Within HSE06, Fe4Pt3Co [C2/m] is found to have a density of states N(E) averaged over approximately EF ± 0.2 eV of 0.333 states/eV per atom, a spin polarization ratio near the Fermi energy of -47.41 % and a maximum local spin moment of 3.474 μB.